In4NAs3 (space group Amm2), -2.25% biaxial strain in the (001) plane | r2SCAN | calculated energy gap: 0.00 eV
Rb2ICl (space group Amm2, No. 38) | r2SCAN | atomic volume: 43.1 Å³ per atom
MgCd4S5 (space group R3m, No. 160) | vdW-DF2 (remark: without LO-TO splitting) | ω_max(Γ): 349 cm⁻¹
ε-Ag3Sn, under uniaxial strain of +1.5% in the [010] direction | r2SCAN | electronic density of states near the Fermi level (within about 0.2 eV): 0.248 states/eV per atom | ΔE vs. the undeformed cell: 1.000 meV atom⁻¹ | σ_uniaxial (tensile > 0): 0.940 GPa
o-trizirconium tetranitride | PET-MAD-S 1.6+D3(BJ) (machine-learned potential) (remark: without LO-TO splitting) | ω_max(Γ): 774 cm⁻¹
Sc3TiAu4 (space group P4/mmm, No. 123) | PBEsol | atomic volume: 18.3 Å³ per atom
CaGeO3 perovskite (space group Pnma), -0.5% uniaxial strain along [001] | r2SCAN+D3(BJ) | ΔE vs. the undeformed cell: 0.221 meV atom⁻¹ | σ_uniaxial (tensile > 0): -1.379 GPa
LaAgPt2Tl2 (space group Cccm) | r2SCAN+SOC | electronic density of states near the Fermi level (within about 0.4 eV): 0.614 states/eV per atom
indium monoantimonide | HSE06 | calculated energy gap: 0.31 eV [experimental value: band gap 0.18 eV (cubic, 300 K)]
Ca4BiTe2Br (space group I4/mmm) | PET-OMat-S (machine-learned potential) | atomic volume: 32.8 Å³ per atom
CdSiF6 (space group Fm-3m, No. 225), under an applied pressure of 16 GPa | PET-OMAD-S (machine-learned potential) | atomic volume: 13.1 Å³ per atom
BaMgAs2 (space group P-6m2) | LDA | E_f: -0.71 eV per atom
Sr2Fe2OSe2F2 (space group I4/mmm, No. 139), under an applied pressure of 8 GPa | r2SCAN | a: 4.012 Å | c-axis lattice parameter: 17.57 Å | mass density: 5.859 g cm⁻³ | mean NN distance: 2.334 Å | d_min(Sr–first shell): 2.422 Å | longest Sr–neighbour distance in the first coordination sphere: 2.422 Å
CdHg4Te5 (space group I-4) | PBEsol | E_f: -0.19 eV per atom
Pb4SSe2Te (space group P4/mmm, No. 123), +1% (001) biaxial strain, out-of-plane dimension fixed | r2SCAN | calculated energy gap: 0.47 eV
Rh4Zn3Al (space group I4/mmm, No. 139) | HSE06 | E_f: -0.78 eV per atom
NiCu2In4 (space group R-3m), on the lattice of NiAu2In4 | HSE06 (remark: without LO-TO splitting) | ω_max(Γ): 183 cm⁻¹
antiperovskite Sc3AlC | HSE06 (remark: doubtful: the average over energy may be far from the value at the Fermi level itself, and can even change the other way) | electronic density of states near the Fermi level (within about 0.4 eV): 0.140 states/eV per atom
Mg4Ag3In (space group P4/mmm, No. 123) | PET-OMAD-S (machine-learned potential) | bulk modulus K: 61 GPa
Nb2MoNi (space group P4/mmm) | AM05 | electronic density of states near the Fermi level (within about 0.2 eV): 0.980 states/eV per atom | average band velocity magnitude at E_F: 3.166 10⁵ m/s
YScV2O8 (space group I-4), -0.75% biaxial strain in the (001) plane | HSE06 | calculated E_g (direct): 4.163 eV
LaAl4 (space group I4/mmm, No. 139), in the unit cell of SrAl4 | LDA | electronic density of states near the Fermi level (within about 0.2 eV): 0.534 states/eV per atom
Cu2HfP2 (space group P-3m1, No. 164) | r2SCAN | atomic volume: 15.2 Å³ per atom
cubic ceric oxide | optPBE-vdW | lowest zone-center optical phonon frequency (negative if imaginary): 260.8 cm⁻¹